Calculated properties

[DD-PBE0 on HSE06 geometries] ordered Hf0.5Zr0.5O2 [No. 7], defect pair of a Si substitutional on Hf and a Ga substitutional on Hf, polar orthorhombic phase, Hf and Zr in alternate (001) planes, charge 0, spin 1/2, about C1 symmetry, nucleus: Ga with 4 O at 1.89 to 1.96 Å, part of the defect, 2.89 Å from the atom with the most spin (remark: a lower, rearranged state exists; the isotropic part lacks core polarization): isotropic hyperfine parameter a(⁶⁹Ga) = -6.53 MHz, Ga-69 dipolar hyperfine constant A_dip (A∥ = A_iso + 2A_dip) = 0.42 MHz
[r²SCAN+rVV10] monolayer GeSe in the SnS structure, at -2% strain along the zigzag axis with the other axis held, in a form that is relaxed from a start with the two planes slid opposite ways, and the metals close together between the chalcogens, on the polar form's lattice (remark: not checked against measurements; the gap closes away from the polar form, so it's sensitive to the k-mesh): total energy with respect to the polar structure = -69.50 meV per 4-atom cell
[binary-encounter-Bethe (BEB) theory on G0W0 levels//ωB97X-D3(BJ)] gaseous Ti(GeH3)(NMe2)3, name: tris(dimethylamido)(germyl)titanium (remark: not checked against measurements): ionization rate constant Kiz for Maxwellian electrons at Te = 2 eV = 1.6e-15 m³/s, ionization rate constant Kiz for Maxwellian electrons at Te = 3 eV = 1e-14 m³/s, ionization rate constant Kiz for Maxwellian electrons at Te = 5 eV = 5.8e-14 m³/s, ionization rate constant Kiz for Maxwellian electrons at Te = 10 eV = 2.7e-13 m³/s
[r²SCAN on HSE06 geometries] theta-Al2O3 [No. 12], Mg substitutional on Al, charge 0, spin 1/2, on the Al site with 6 O at a mean 1.93 Å, about C1 symmetry, nucleus: Mg with 6 O at 1.96 to 2.12 Å, part of the defect, 2.12 Å from the atom with the most spin (remark: HSE06, which gave the structure, may spread the hole too far): ²⁵Mg nuclear quadrupole coupling constant = 6.52 MHz, atomic spin population (Voronoi partitioning) = -0.004 electrons